Q: What does DFT (r2SCAN) give for a Zn atom (bonded to 5 O; 3.89 Å from the defect) at an O vacancy holding one H (charge +1; as H on metal; the missing O was bonded to 3 Ga; nearest metals Ga at 1.8 Å, Ga at 1.9 Å, Ga at 2.5 Å, Zn at 3.4 Å and Zn at 3.6 Å) in amorphous gallium zinc oxide with an atomic Ga:Zn ratio of 1:2 (remark: not checked against measurements; a learned potential made the glass; includes a lasting rearrangement of the glass; without the cell's charged background, about 0.2 eV higher per unit of positive charge; with the core hole its sign may differ)?
A: The initial-state Zn 1s binding-energy shift (relative to its element's mean in the defect-free film) is 0.16 eV and the initial-state Zn 1s binding-energy shift (relative to the same atom without the defect) is 0.10 eV.

Q: What does DFT (r2SCAN) give for a Zn atom (bonded to 5 O; to 4 O without the defect; 2.61 Å from the defect) at interstitial H (charge +1; as a hydroxyl; nearest metals Ga at 2.2 Å, Zn at 2.4 Å, Zn at 2.6 Å, Ga at 2.9 Å and In at 2.9 Å) in amorphous In-Ga-Zn oxide (In:Ga:Zn = 2:1:3) (remark: not checked against measurements; a learned potential made the glass; without the cell's charged background, about 0.2 eV higher per unit of positive charge; with the core hole its sign may differ)?
A: The initial-state Zn 1s binding-energy shift (relative to its element's mean in the defect-free film) is -0.56 eV and the initial-state Zn 1s binding-energy shift (relative to the same atom without the defect) is 0.09 eV.

Q: What does DFT (r2SCAN) give for a Zn atom (neighbours O at 1.90, 2.05, 2.07 and 2.39 Å; H at 1.64 Å; nearest metal Ga at 2.79 Å; 1.64 Å from the defect) at an O vacancy holding one H (charge -1; as H on metal; the missing O was bonded to 3 Ga and 1 Zn; nearest metals Ga at 1.5 Å, Ga at 1.8 Å, Zn at 2.2 Å, Ga at 2.4 Å and Zn at 3.4 Å) in amorphous In-Ga-Zn oxide (In:Ga:Zn = 1:4:1) (remark: not checked against measurements; a learned potential made the glass; it may ionize in a larger cell; metals trap two of the electrons, and in HSE06 such forms are almost never as stable as charge +1; without the cell's charged background, about 0.2 eV higher per unit of positive charge; with the core hole its sign may differ)?
A: The initial-state Zn 1s binding-energy shift (relative to its element's mean in the defect-free film) is 0.38 eV and the initial-state Zn 1s binding-energy shift (relative to the same atom without the defect) is 0.08 eV.

Q: What does DFT (r2SCAN) give for a Zn atom (bonded to 4 O; to 5 O without the defect; 2.53 Å from the defect) at an O vacancy (charge 0; the missing O was bonded to 2 In and 2 Zn; nearest metals In at 1.5 Å, In at 2.0 Å, Zn at 2.5 Å, Zn at 2.9 Å and Zn at 3.0 Å) in amorphous indium zinc oxide with an atomic In:Zn ratio of 1:3 (remark: not checked against measurements; a learned potential made the glass; includes a lasting rearrangement of the glass; with the core hole its sign may differ)?
A: The initial-state Zn 1s binding-energy shift (relative to its element's mean in the defect-free film) is 0.33 eV and the initial-state Zn 1s binding-energy shift (relative to the same atom without the defect) is 0.34 eV.